DFT results

When trigonal La2Mg12In7 (No. 147) is calculated with r2SCAN, the number of electrons in occupied 5d states per La atom is 2.3, the normalized first moment of the occupied La 5d projected density of states about EF is -1.83 eV, the number of electrons in occupied 4f states per La atom is 0.1, the normalized first moment of the occupied La 4f projected density of states about EF is -0.97 eV, the number of electrons in occupied 5s states per In atom is 1.5 and the normalized first moment of the occupied In 5s projected density of states about EF is -5.77 eV.
We ran r2SCAN on Zr2Cr3Si (Cmcm) and found that its number of electrons in occupied 4d states per Zr atom is 3.1, its normalized first moment of the occupied Zr 4d projected density of states about EF is -1.81 eV, its number of electrons in occupied 3d states per Cr atom is 5.0, its normalized first moment of the occupied Cr 3d projected density of states about EF is -2.01 eV, its number of electrons in occupied 3p states per Si atom is 3.2 and its normalized first moment of the occupied Si 3p projected density of states about EF is -3.37 eV.
We ran r2SCAN+U on tetragonal Ca3Cu2O4F2 (No. 139) and found that its number of electrons in occupied 3d states per Cu atom is 9.2, its band center ε_3d − E_VBM of occupied Cu states is -3.88 eV, its number of electrons in occupied 2p states per O atom is 5.3, its band center ε_2p − E_VBM of occupied O states is -2.83 eV, its number of electrons in occupied 2p states per F atom is 5.8 and its band center ε_2p − E_VBM of occupied F states is -4.58 eV.
When hexagonal URuGa (No. 189) is calculated with r2SCAN, the number of electrons in occupied 4s states per Ga atom is 1.0, the normalized first moment of the occupied Ga 4s projected density of states about EF is -6.66 eV, the number of electrons in occupied 4p states per Ga atom is 1.9 and the normalized first moment of the occupied Ga 4p projected density of states about EF is -2.81 eV.
We ran r2SCAN on trigonal Ni2PtSn6 (No. 162) and found that its number of electrons in occupied 5p states per Sn atom is 2.5 and its normalized first moment of the occupied Sn 5p projected density of states about EF is -2.99 eV.
When monoclinic Cs3TlCe2Se6 (No. 12) is calculated with r2SCAN+rVV10, the number of electrons in occupied 4f states per Ce atom is 1.0, the band center ε_4f − E_VBM of occupied Ce states is -0.99 eV, the number of electrons in occupied 4p states per Se atom is 4.7 and the band center ε_4p − E_VBM of occupied Se states is -1.62 eV.
When monoclinic Ca2Mg2PuN4 (No. 12) is calculated with r2SCAN, the number of electrons in occupied 6d states per Pu atom is 1.8, the band center ε_6d − E_VBM of occupied Pu states is -3.03 eV, the number of electrons in occupied 5f states per Pu atom is 4.9, the band center ε_5f − E_VBM of occupied Pu states is -1.10 eV, the number of electrons in occupied 2p states per N atom is 4.5 and the band center ε_2p − E_VBM of occupied N states is -2.31 eV.
When tetragonal Sr2MgAu4Si3 (No. 115) is calculated with r2SCAN, the number of electrons in occupied 5d states per Au atom is 9.7, the normalized first moment of the occupied Au 5d projected density of states about EF is -5.39 eV, the number of electrons in occupied 3p states per Si atom is 3.5 and the normalized first moment of the occupied Si 3p projected density of states about EF is -3.22 eV.
We ran r2SCAN+U on triclinic Li5Ni3Ti2O10 (No. 2) and found that its number of electrons in occupied 3d states per Ni atom is 8.2, its band center ε_3d − E_VBM of occupied Ni states is -3.03 eV, its number of electrons in occupied 3d states per Ti atom is 1.9, its band center ε_3d − E_VBM of occupied Ti states is -3.72 eV, its number of electrons in occupied 2p states per O atom is 5.1 and its band center ε_2p − E_VBM of occupied O states is -2.92 eV.
When FeNi4Ir2 (C2/m) is calculated with r2SCAN, the number of electrons in occupied 3d states per Fe atom is 6.5, the normalized first moment of the occupied Fe 3d projected density of states about EF is -3.39 eV, the number of electrons in occupied 3d states per Ni atom is 8.8, the normalized first moment of the occupied Ni 3d projected density of states about EF is -2.24 eV, the number of electrons in occupied 5d states per Ir atom is 8.1 and the normalized first moment of the occupied Ir 5d projected density of states about EF is -3.48 eV.
We ran r2SCAN+rVV10 on triclinic C6H10Ag2I2N2S2 (No. 2) and found that its number of electrons in occupied 4d states per Ag atom is 9.9, its band center ε_4d − E_VBM of occupied Ag states is -3.01 eV, its number of electrons in occupied 2p states per C atom is 2.7, its band center ε_2p − E_VBM of occupied C states is -6.32 eV, its number of electrons in occupied 2p states per N atom is 2.8 and its band center ε_2p − E_VBM of occupied N states is -5.98 eV.
When monoclinic Tl4Sn5Sb8Se24 (No. 12) is calculated with r2SCAN+rVV10, the number of electrons in occupied 5s states per Sb atom is 1.9, the normalized first moment of the occupied Sb 5s projected density of states about EF is -8.55 eV, the number of electrons in occupied 5p states per Sb atom is 2.5, the number of electrons in occupied 4p states per Se atom is 4.5 and the normalized first moment of the occupied Se 4p projected density of states about EF is -2.86 eV.